Computed values

crystal & symmetry & case & theory & atomic volume [Å^3/atom] \\
\hline
CaGd$_3$LuSi$_3$O$_{13}$ & P6$_3$ & - & DFT (r2SCAN) & 12.4 \\
Ba$_2$Zr$_2$Al$_7$Te & P$\bar{3}$m1 & - & DFT (r2SCAN) & 26.6 \\
Er$_8$AuAl$_7$O$_{24}$ & P$\bar{1}$ & - & r2SCAN0 & 10.2 \\
GaTi14Sn4RuO40 & P-1 & - & DFT (r2SCAN) & 10.8 \\
LiBaCuS$_2$ & Fddd & - & DFT (r2SCAN) & 19.6 \\
Mg$_2$IrGa & P6$_3$/mmc & - & r2SCAN+rVV10 & 17.2 \\
MnP-type RuP & - & no spin & DFT (r2SCAN) & 13.4 \\
Ba24Zr3RuO31S & P4mm & - & DFT (r2SCAN) & 20.9 \\
RaHfN2 & Pna21 & - & r2SCANh & 20.6 \\
Nd$_3$ZnAlO$_7$ & P6$_3$ & - & DFT (r2SCAN) & 13.2 \\
Zr$_3$AlGe$_2$Si$_3$ & Cmcm & - & DFT (r2SCAN) & 17.4 \\
Mg$_2$In$_{12}$Sn$_{10}$PTe$_{23}$ & Imm2 & - & r2SCAN+rVV10 & 29.8 \\